Calculated properties

monoclinic Ag3ThI2Br6 (space group C2/m) was studied in r²SCAN+rVV10, where its mean net atomic charge of Ag from Bader analysis equals 0.51 e, its mean net atomic charge of Th from Bader analysis equals 2.45 e, its mean net atomic charge of I from Bader analysis equals -0.26 e and its mean net atomic charge of Br from Bader analysis equals -0.58 e.